First-principles data

DFT-r2SCAN gives Tl2Te3 [Pnma] (remark: without LO-TO splitting) a top zone-centre optical mode of 154 cm⁻¹.